1. CoNi₃Al₄Si₄ (#8), 2/2 superlattice: PBE density of states within about 0.4 eV of the Fermi energy 0.379 states/eV per atom
2. Zr₃CN (#160): LDA density of states within about 0.4 eV of the Fermi energy 0.550 states/eV per atom
3. ordered Hf₀.₅Zr₀.₅ (#164), 2/2 superlattice: PBEsol density of states within about 0.4 eV of the Fermi energy 1.021 states/eV per atom
4. TiAl3-type TaGa₃: PBEsol density of states within about 0.4 eV of the Fermi energy 0.256 states/eV per atom
5. Ti2TaNbRu4 (P4/mmm), 2 + 2 superlattice: PBEsol density of states within about 0.4 eV of the Fermi energy 0.715 states/eV per atom
6. HfScN2 (P4/mmm), 1 + 1 superlattice: WC density of states within about 0.4 eV of the Fermi energy 0.206 states/eV per atom
7. LiAg₃ (#139): TPSS density of states within about 0.4 eV of the Fermi energy 0.283 states/eV per atom
8. BiFeO₃ (#161): PBEsol (remark: not the ground state; doubtful) density of states within about 0.4 eV of the Fermi energy 0.602 states/eV per atom
9. NbSSe (R3m): PBE+D3(BJ) density of states within about 0.4 eV of the Fermi energy 0.693 states/eV per atom
10. ZrTi2VGe4 (Pmmm): RPBE density of states within about 0.4 eV of the Fermi energy 0.673 states/eV per atom
11. MnPdNi₂ (#119): PBEsol (remark: not the ground state; doubtful) density of states within about 0.4 eV of the Fermi energy 1.248 states/eV per atom, near-E_F spin polarization -11.93 %
12. Heusler VFe₂Al: LDA density of states within about 0.4 eV of the Fermi energy 0.344 states/eV per atom
13. ScNbRuFe (#99): r2SCAN density of states within about 0.4 eV of the Fermi energy 0.444 states/eV per atom, near-E_F spin polarization 23.43 %
14. AlB2-type TiB2 (P6/mmm): PBE density of states within about 0.4 eV of the Fermi energy 0.131 states/eV per atom
15. GaAlNAs (#156): PBE density of states within about 0.4 eV of the Fermi energy 0.143 states/eV per atom
16. ZrSnS₂SeTe (#156), 2/2 superlattice: PBE+D3(BJ) density of states within about 0.4 eV of the Fermi energy 0.233 states/eV per atom
17. Co₂PdPtNi₂ (#156), 1/1 superlattice: LDA density of states within about 0.4 eV of the Fermi energy 1.271 states/eV per atom, near-E_F spin polarization -59.68 %, maximum local spin moment 1.762 Bohr magnetons
18. Ag5CuSn2 (Pmm2): rSCAN density of states within about 0.4 eV of the Fermi energy 0.263 states/eV per atom
19. ThBi₃ (#221): PBEsol density of states within about 0.4 eV of the Fermi energy 0.513 states/eV per atom, highest zone-center phonon frequency of the computed cell 100.7 cm⁻¹
20. PdPtAu₂ (#187), 2/2 superlattice: PBEsol density of states within about 0.4 eV of the Fermi energy 0.644 states/eV per atom
21. Co₂AuZn (#12): PBE density of states within about 0.4 eV of the Fermi energy 0.948 states/eV per atom, near-E_F spin polarization -65.80 %, maximum local spin moment 1.637 Bohr magnetons
22. Hf2PtAl (Pmmm): LDA density of states within about 0.4 eV of the Fermi energy 0.847 states/eV per atom
23. TaV (#65), 3/3 superlattice: PBE density of states within about 0.4 eV of the Fermi energy 1.344 states/eV per atom, direction-averaged ω_p 6.189 eV, bulk resistivity × MFP, directional mean 5.869 10⁻¹⁶ Ω m²
24. TiMo₂RuN₂ (#44): rev-vdW-DF2 density of states within about 0.4 eV of the Fermi energy 0.571 states/eV per atom